Simulation summary

Formula, Case, Method, Remark, Lowest-energy charge state with the Fermi level at the GaN valence band edge [e], Lowest-energy charge state with the Fermi level at the GaN CBM [e]
near-interfacial nitrogen vacancy in the Si3N4/GaN(1-100) system, "3.5 Å from interface 2 in a-Si3N4, coordinated by 3 Si", hybrid DFT (HSE06), one site in one model; shallow levels aren't counted; the defect moves or rebonds away from this site, 1, -1
N_O near the Al2O3/GaN(0001) interface, "interface 1: amorphous Al2O3 on the (0001) Ga-terminated face of GaN, site 0.8 Å into the Al2O3, bonded to 2 Al + 1 Ga", TASK, one site in one model; shallow levels aren't counted, 1, -1